Calculated properties

Within r2SCAN, the Fe_Zn defect in orthorhombic MgZnO2 in Pmc21 (ordered alloy) is found to have a number of unpaired electrons (q = +1) of 5, a number of unpaired electrons (q = 0) of 4, a Fe site-projected magnetic moment inside the PAW augmentation sphere, defect charge +1 of 4.02 μB and a Fe site-projected magnetic moment inside the PAW augmentation sphere, defect charge 0 of 3.56 μB.
Within HSE06 on r²SCAN+rVV10 geometries, polar orthorhombic (Pca21) HfO2 with Y on 6.25% of the cation sites and compensating vacancies on 1.56% of the O sites ((111) film at -2% biaxial strain, one quasi-random Hf30Y2O63 cell, uniform polarization reversal with oxygen crossing the cation planes, through Pbcm) is found to have a computed band gap (at the transition state) of 4.79 eV.
the gas-phase reaction between AlCl3 and GeH2 yielding the insertion product Al(GeH2Cl)Cl2 was studied in ωB97M-V//ωB97X-D3(BJ) (remark: this method missed its lab check on activation energies), where its singlet TS enthalpy at 298 K with respect to the isolated reactants (step 2 of 2) equals -95.8 kJ/mol.
The Nb_Ru defect in tetragonal Ru2Al3 in I4/mmm (chemical potentials bounded by the elemental phases or spontaneous vacancy formation, competing compounds not considered) was studied in PBEsol on r²SCAN geometries (remark: not checked against measurements), where its dissolution energy of Nb from bulk Nb (Ru-rich) equals 1.66 eV and its dissolution energy of Nb from bulk Nb (Al-rich) equals -0.01 eV.
Within HISS, N_O near the a-HfO2/a-InGaZn4O7 interface (interface 2, depth 0.8 Å into a-InGaZn4O7, CN(Hf) = 1, CN(In) = 1, CN(Zn) = 2) (remark: one site in one model; a metastable level in HSE06; the same calculation in HSE06 missed its lab check) is found to have a thermodynamic transition level ε(0/-1) relative to the valence band maximum of amorphous InGaZn4O7 of 2.09 eV.
An O atom (of a hydroxyl; neighbours Ga at 1.97 Å (which has 5 O), In at 2.15 Å (6 O), Zn at 2.21 Å (5 O); H at 0.997 Å; 1.0 Å from the defect) at interstitial H (charge +1; as a hydroxyl; nearest metals Zn at 2.5 Å, Ga at 2.6 Å, In at 2.6 Å, Ga at 2.8 Å and Ga at 2.8 Å) in amorphous multicomponent oxide with In, Ga and Zn cations in a mole ratio of 1:4:1 was studied in r2SCAN (remark: not checked against measurements; a learned potential made the glass; includes a lasting rearrangement of the glass; without the cell's charged background, about 0.2 eV higher per unit of positive charge; with the core hole its sign may differ), where its initial-state O 1s core-level shift (CLS) from the mean O binding energy in the defect-free film equals 0.70 eV and its initial-state O 1s core-level binding energy shift relative to the same atom in the defect-free structure equals 1.18 eV.
Within PBEsol, cubic nickel (Ni) in Fm-3m (pure shear stress on the (111) plane in the [1-10] direction) is found to have a lowest phonon frequency on a small supercell's q-grid at shear strain γ = 12.2% (zone-center acoustic modes omitted, negative for an unstable mode) of 2.12 THz.
A Ge-for-Si substitution complexed with a vanadium-for-Si substitution in 4H-silicon carbide (4H polytype, charge +1, on the Si site with 4 C at 1.89 to 1.90 Å and the Si site with 4 C at 1.88 to 1.89 Å, atom: Ge with 4 C at 1.95 to 1.99 Å, part of the defect) was studied in r2SCAN, where its QTAIM atomic charge of Ge in the ground state equals 1.49 e.
Within CCSD(T)//ωB97X-D3(BJ), the reaction of MoO2F2 with H2O2 to form MoO2(OOH)F and HF in the gas phase (remark: the same calculation in ωB97M-V missed its lab check on transition metals' reaction enthalpies) is found to have a ΔH_rxn at 298 K of 1.8 kJ/mol.
the reaction of In(CH3)3 with H2O2 to form In(CH3)2(OOH) and CH4 in the gas phase was studied in ωB97X-D3(BJ), where its entropy change of the reaction at 298 K and 1 bar equals -22.9 J/(mol K) and its ΔZPE of reaction equals 0.2 kJ/mol.
the reaction NH2* + O* -> NH* + OH* on silicon-terminated ZrSi2(021) (axis order c < a < b) was studied in harmonic transition-state theory on optB88-vdW//rev-vdW-DF2 (remark: the same calculation in rev-vdW-DF2 missed its lab check on barriers), where its log₁₀(k1/s⁻¹), forward step, per site with θ = 1 for each adsorbed reactant, T = 200 °C equals 3.4, its log₁₀(k1/s⁻¹), forward step, per site with θ = 1 for each adsorbed reactant, T = 300 °C equals 5.0, its log₁₀(k1/s⁻¹), forward step, per site with θ = 1 for each adsorbed reactant, T = 400 °C equals 6.1 and its lg(k_rev/s⁻¹) at 300 °C, site-normalised, unit coverages equals 9.5.
Within r²SCAN-D4//ωB97X-D3(BJ), the gas-phase dissociative electron attachment e⁻ + V(NtBu)F3 → V(NtBu)F2 + F⁻ (remark: not checked against measurements; the double hybrid and the other functionals disagree) is found to have a thermochemical threshold Eth(0 K) of 2.14 eV.
Within DD-r²SCAN, a nearest-neighbor Ca_Ga–P_N pair in wurtzite gallium(III) nitride in P63mc (μ_tot(q = +2) = 1 μB, μ_tot(q = +1) = 0 μB, q = +1 in a metastable atomic configuration) (remark: it has rearranged away from the named sites; one charge is never the lowest (negative U); such values missed their lab check) is found to have a vertical emission energy for radiative electron capture at charge state +2 of 1.91 eV, an E_opt (vertical), electron photoionization to the conduction band from charge +1 of 3.42 eV, an Eem^vert (h⁺ capture, initial q = +1) of 0.27 eV and a vertical optical ionization energy, hole to the valence band, initial charge state +2 of 1.78 eV.
The Te_As defect in zinc blende aluminum arsenide in F-43m (charge +1, atom: Al with 3 As at 2.43 Å and 1 Te at 2.69 Å, 2.7 Å from the defect) was studied in r²SCAN ΔSCF (remark: such values missed their lab check, which had only other elements; one k-point can split like atoms by about 0.3 eV), where its ΔEB(Al 2p) relative to the perfect crystal equals 0.57 eV, its Al 2p initial-state CLS vs. defect-free bulk equals 0.57 eV and its final-state contribution to the Al 2p core-level shift relative to the perfect crystal equals 0.00 eV.
cyclo[C(CH3)(SiCl3)CHCHCHCH] on the Sc/Si-terminated ScSi(010) surface (c < a < b setting) was studied in rev-vdW-DF2 (remark: some starts fell apart, so it may be short-lived), where its closest Cl(ads)–Sc(surf) contact equals 2.62 angstrom, its closest C(ads)–Sc(surf) contact equals 2.43 angstrom, its largest C-C bond length inside the adsorbate equals 1.57 angstrom, its C–Si bond distance in the adsorbate equals 1.90 angstrom and its longest Si–Cl bond in the adsorbed species equals 2.13 angstrom.
The K_Os defect in cubic OsAl in Pm-3m was studied in r2SCAN (remark: not checked against measurements), where its solution energy of K relative to bulk K and bulk Os equals 5.50 eV.
Within HSE06, interstitial O near the interface of amorphous SiO2 on amorphous InGaZnO4 (5.1 Å into the amorphous InGaZnO4 from interface 1, bonded to 1 O at charge +2, bonded to 1 Ga + 1 In + 1 Zn at charge 0) (remark: one site in one model; its depth differs with its charge) is found to have a total spin magnetic moment (q = +2) of 2 μB, a d(O–O), shortest bond of the O atom, q = +2 of 1.189 angstrom, an intrinsic atomic orbital (IAO) partial charge of O in charge state +2 of 0.00 e and a largest atomic Hirshfeld spin population, on O, charge state +2 of 1.04 μB.
An O atom (bonded to 1 In and 2 Ga; 3.71 Å from the defect) at interstitial H (charge +1; as a hydroxyl; nearest metals Zn at 2.4 Å, Zn at 2.4 Å, In at 2.6 Å, Ga at 2.7 Å and In at 2.9 Å) in amorphous multicomponent oxide with In, Ga and Zn cations in a mole ratio of 5:1:6 was studied in r2SCAN (remark: not checked against measurements; a learned potential made the glass; without the cell's charged background, about 0.2 eV higher per unit of positive charge; with the core hole its sign may differ), where its initial-state O 1s core-level shift (CLS) from the mean O binding energy in the defect-free film equals 0.89 eV and its initial-state O 1s core-level binding energy shift relative to the same atom in the defect-free structure equals 0.01 eV.
Rh on Al's site in AlSb in F-43m was studied in r²SCAN+rVV10 (remark: this charge state isn't settled), where its shortest Rh–Sb bond length, q = 0 equals 2.55 angstrom, its displacement of Rh from the lattice site in charge state 0 equals 0.26 angstrom, its shortest Rh–Sb bond length, q = -1 equals 2.56 angstrom, its displacement of Rh from the lattice site in charge state -1 equals 0.18 angstrom, its shortest Rh–Sb bond length, q = -2 equals 2.55 angstrom and its displacement of Rh from the lattice site in charge state -2 equals 0.21 angstrom.
a Si monovacancy in the vicinity of the Si0.5Ge0.5(001)/SiO2 interface with Si0.5Ge0.5 biaxially strained to the Si lattice parameter (2.2 Å into Si0.5Ge0.5 from interface no. 1, site having 2 Ge and 2 Si atoms as bonding partners) was studied in r2SCAN (remark: one site in one model; not converged with the cell's size; the same calculation in HSE06 missed its lab check), where its effective correlation energy U_eff at charge state -1 equals 0.36 eV.
The reaction Sn(OCH3)2* + F* + Si(CH3)3(OCH3)(g) → Sn(OCH3)3* + SiF(CH3)3(g) at a top Sn atom (originally bonded to 5 O and 1 F) on SnO2(110) (rutile, fluorinated, F coverage 9.3 nm⁻²) (simulation cell with a 1.29 nm² cross-section parallel to the surface) was studied in RPBE//r²SCAN+rVV10 (remark: not checked against measurements; a state may be metastable; sensitive to the slab's thickness; the last uptake includes an O atom's return to its site), where its ΔE_rxn for the ligand-uptake step equals -0.36 eV.
Within r2SCAN, Ga_Hf near the a-HfO2/a-InGa3Zn2O8 interface (a-HfO2 side, 1.5 Å from interface 2, site with 6 O nearest neighbors) (remark: one site in one model; shallow levels aren't counted; includes a wider rearrangement of the stack) is found to have a q(EF = E_VBM), a-InGa3Zn2O8 of 1 e and a stable defect charge for the Fermi level at the bottom of the conduction band of amorphous InGa3Zn2O8 of -1 e.
Within r2SCAN, Nb on Ni's site in NiAl in Pm-3m (rich limits set by the pure elements or spontaneous vacancies, ignoring other compounds) (remark: not checked against measurements) is found to have a dissolution energy of Nb from bulk Nb (Ni-rich) of 2.70 eV and a dissolution energy of Nb from bulk Nb (Al-rich) of 1.65 eV.
Within harmonic transition-state theory on rev-vdW-DF2, MoBr4* → MoBr3* + Br* on Mo3Si(110), Si-terminated, 7.4 CH3 nm⁻² precoverage (1.35 nm² of surface per periodic cell) (remark: this method missed its lab check on clean surfaces' barriers; the layer has a lower arrangement that the search missed; the barrier may be far too high, as the top wasn't joined to the reactant; no saddle, as the path falls straight to the products; may be too fast, as any rise to the separated fragments isn't counted) is found to have a log10 k_fwd (s⁻¹) at 200 °C of 2.7, a log10 k_fwd (s⁻¹) at 300 °C of 3.8 and a log10 k_fwd (s⁻¹) at 400 °C of 4.6.